First-principles data

With CCSD(T)//ωB97X-D3(BJ), we obtain for the electron-attachment-induced cleavage of vapor-phase BHF into neutral BH and the atomic fluorine anion (remark: not checked against measurements) a thermochemical reaction threshold ΔE(0 K) of 2.86 eV.
With CCSD(T)//ωB97X-D3(BJ), we obtain for the gas-phase dissociative electron attachment e⁻ + SiH2Et2 → SiH2Et⁻ + C2H5 (remark: not checked against measurements) a thermochemical reaction threshold ΔE(0 K) of 2.42 eV.
With r2SCAN-D4//ωB97X-D3(BJ), we obtain for the gas-phase dissociative electron attachment e⁻ + InCl2(dmp) → InCl(dmp)⁻ + Cl (dmp: 3-dimethylaminopropyl) (remark: not checked against measurements) a thermochemical reaction threshold ΔE(0 K) of 2.58 eV.
With r2SCAN-D4//ωB97X-D3(BJ), we obtain for the gas-phase dissociative ionization e⁻ + MoO2Cl(OiPr) → MoO2(OiPr) + Cl⁺ + 2 e⁻ (remark: not checked against measurements) a thermochemical reaction threshold ΔE(0 K) of 17.49 eV.
Calculations on the electron-attachment-induced cleavage of vapor-phase AgF2 into neutral AgF and the atomic fluorine anion with ωB97M-V//ωB97X-D3(BJ) (remark: not checked against measurements) yield a thermochemical reaction threshold ΔE(0 K) of -1.41 eV.
With PBE0-D3(BJ)//ωB97X-D3(BJ), we obtain for dissociative ionization of gaseous InH3(OH2) into InH2(OH2) + H⁺ + 2 e⁻ by electron impact (remark: not checked against measurements) a thermochemical reaction threshold ΔE(0 K) of 16.62 eV.
Calculations on dissociative electron capture by Ga(NH3) in the gas phase to form Ga⁻ and NH3 with ωB97M-V//ωB97X-D3(BJ) (remark: not checked against measurements; an atom's spin-orbit lowering may be too small) yield a thermochemical reaction threshold ΔE(0 K) of 0.14 eV.
With ωB97M-V//ωB97X-D3(BJ), we obtain for dissociative ionization of gaseous ZrF3(OH) to ZrF3⁺ + OH + 2e⁻ by electron impact (remark: not checked against measurements) a thermochemical reaction threshold ΔE(0 K) of 13.42 eV.
Calculations on the gas-phase dissociative electron attachment e⁻ + GeMe3(OH) → GeMe3⁻ + OH with ωB97M-V//ωB97X-D3(BJ) (remark: not checked against measurements) yield a thermochemical reaction threshold ΔE(0 K) of 3.33 eV.
With B2GP-PLYP-D3(BJ)//ωB97X-D3(BJ), we obtain for the gas-phase dissociative electron attachment e⁻ + PtHMe3 → PtHMe2⁻ + CH3 (remark: not checked against measurements) a thermochemical reaction threshold ΔE(0 K) of -0.18 eV.
Calculations on the gas-phase dissociative ionization e⁻ + AlCl3(PMe3) → AlCl2(PMe3)⁺ + Cl + 2 e⁻ with ωB97M-V//ωB97X-D3(BJ) (remark: not checked against measurements) yield a thermochemical reaction threshold ΔE(0 K) of 10.92 eV.
Calculations on gas-phase dissociative attachment (e + Si(SiH3)Cl2 → SiH3⁻ + SiCl2) with B2GP-PLYP-D3(BJ)//ωB97X-D3(BJ) (remark: not checked against measurements) yield a thermochemical reaction threshold ΔE(0 K) of 0.34 eV.
With r2SCAN-D4//ωB97X-D3(BJ), we obtain for the gas-phase ion-pair formation e⁻ + TeH(OSiMe3) → TeH⁻ + OSiMe3⁺ (rearranged) + e⁻ (remark: not checked against measurements) a thermochemical reaction threshold ΔE(0 K) of 6.60 eV.
Calculations on the gas-phase dissociative ionization e⁻ + SiMe2(nPr) → SiMe2⁺ + nPr + 2 e⁻ with ωB97M-V//ωB97X-D3(BJ) (remark: not checked against measurements) yield a thermochemical reaction threshold ΔE(0 K) of 10.14 eV.
With ωB97M-V//ωB97X-D3(BJ), we obtain for the H-loss channel forming B(PH3)⁻ in DEA to gaseous BH(PH3) (remark: not checked against measurements) a thermochemical reaction threshold ΔE(0 K) of 3.17 eV.
With PBE0-D3(BJ)//ωB97X-D3(BJ), we obtain for the gas-phase dissociative ionization e⁻ + Ir(Me-amd)(CO)2 → Ir(CO)2 + Me-amd⁺ (rearranged) + 2 e⁻ (Me-amd: N,N'-dimethylacetamidinato) (remark: not checked against measurements) a thermochemical reaction threshold ΔE(0 K) of 12.52 eV.
With PBE0-D3(BJ)//ωB97X-D3(BJ), we obtain for the gas-phase dissociative electron attachment e⁻ + InH3(C2H4) → InH3⁻ + C2H4 (remark: not checked against measurements) a thermochemical reaction threshold ΔE(0 K) of -0.23 eV.
With CCSD(T)//ωB97X-D3(BJ), we obtain for dissociative ionization of gaseous SiFBrI into SiFI + Br⁺ + 2 e⁻ by electron impact (remark: not checked against measurements) a thermochemical reaction threshold ΔE(0 K) of 13.76 eV.
With ωB97M-V//ωB97X-D3(BJ), we obtain for the gas-phase ion-pair formation e⁻ + Si(nPr)Cl → SiCl⁻ + nPr⁺ (rearranged) + e⁻ (remark: not checked against measurements) a thermochemical reaction threshold ΔE(0 K) of 9.00 eV.
With ωB97M-V//ωB97X-D3(BJ), we obtain for the gas-phase dissociative electron attachment e⁻ + APTES → Si(OEt)3⁻ + NH2CH2CH2CH2 (parent molecule: (3-aminopropyl)triethoxysilane) (remark: not checked against measurements) a thermochemical reaction threshold ΔE(0 K) of 2.56 eV.
Calculations on dissociative ionization of gaseous CoO2 into CoO + O⁺ + 2 e⁻ by electron impact with CCSD(T)//ωB97X-D3(BJ) (remark: not checked against measurements; a ground state's spin is unsure) yield a thermochemical reaction threshold ΔE(0 K) of 16.78 eV.
Calculations on the gas-phase dissociative ionization e⁻ + Mn(EtCp) → Mn⁺ + EtCp + 2 e⁻ with PBE0-D3(BJ)//ωB97X-D3(BJ) (remark: not checked against measurements) yield a thermochemical reaction threshold ΔE(0 K) of 9.61 eV.
With r2SCAN-D4//ωB97X-D3(BJ), we obtain for the gas-phase dissociative ionization e⁻ + TiCpCl → TiCl + Cp⁺ + 2 e⁻ (remark: not checked against measurements) a thermochemical reaction threshold ΔE(0 K) of 12.64 eV.
With B2GP-PLYP-D3(BJ)//ωB97X-D3(BJ), we obtain for the gas-phase dissociative ionization e⁻ + InHMe → InMe + H⁺ + 2 e⁻ (remark: not checked against measurements) a thermochemical reaction threshold ΔE(0 K) of 14.82 eV.